Calculated properties

Task: estimate the r²SCAN+rVV10 result for trimethylaluminium adsorbed on a full inhibitor layer of acetic acid (bound by AcOH + OH* → C2H3O2* + H2O; 5.4 per nm²), less one molecule per cell, on amorphous Al2O3 with 7.2 OH per nm² (1.11 nm² cell) (remark: one patch of a glass that a learned potential made; the reference layer relaxed to a lower form; the slab has a lower form).
Answer: d(Al_mol···O_inh), shortest 1.93 Å, height of the precursor Al atom above the topmost heavy atom of the undisturbed layer -0.5 Å and adsorbate net charge from Bader analysis 0.02 e